Computed values

We ran DFT (r2SCAN) on tetragonal InZnPd<sub>2</sub> (P4/mmm) and found that its incompressibility is 145 GPa.
When triclinic C<sub>15</sub>H<sub>11</sub>ClO<sub>2</sub> (P-1) is calculated with r²SCAN+rVV10, the incompressibility is 15 GPa.
When orthorhombic RuNiMg<sub>2</sub>Sb<sub>2</sub> (Ibam) is calculated with DFT (r2SCAN), the incompressibility is 90 GPa.
When hexagonal Al<sub>3</sub>AuCuNiZr<sub>3</sub> (P-6) is calculated with DFT (r2SCAN), the incompressibility is 142 GPa.
When tetragonal Zn<sub>4</sub>Pt<sub>3</sub>Pd (I4/mmm) is calculated with DFT (r2SCAN), the incompressibility is 188 GPa.
We ran r²SCAN+rVV10 on trigonal YLa<sub>2</sub>Se<sub>3</sub> (P-3m1) and found that its incompressibility is 79 GPa.
When Ba3Ga2Si4 (C2/m) is calculated with DFT (r2SCAN), the incompressibility is 54 GPa.
We ran DFT (r2SCAN) on orthorhombic CrVNb (Imma) and found that its incompressibility is 200 GPa.
When triclinic NbV<sub>3</sub>P<sub>6</sub>O<sub>24</sub> (P1) is calculated with r²SCAN+U, the incompressibility is 58 GPa.
When orthorhombic CrLi<sub>5</sub>I<sub>8</sub> (Cmmm) is calculated with r²SCAN+U+rVV10, the incompressibility is 19 GPa.
When triclinic Ti<sub>3</sub>La<sub>4</sub>O<sub>12</sub> (P-1) is calculated with DFT (r2SCAN), the incompressibility is 130 GPa.
We ran DFT (r2SCAN) on tetragonal Ga<sub>3</sub>Au<sub>4</sub>La (P4/mmm) and found that its incompressibility is 100 GPa.
We ran r²SCAN+rVV10 on monoclinic MnAs<sub>2</sub>S<sub>4</sub> (C2/m) and found that its incompressibility is 29 GPa.
When monoclinic yttrium manganite (P2<sub>1</sub>/m) is calculated with r²SCAN+U, the incompressibility is 126 GPa.
We ran r²SCAN+rVV10 on rhombohedral TbTlS<sub>2</sub> (R-3m) and found that its incompressibility is 53 GPa.
We ran r²SCAN+rVV10 on monoclinic MoTaS<sub>4</sub> (Cm) and found that its incompressibility is 56 GPa.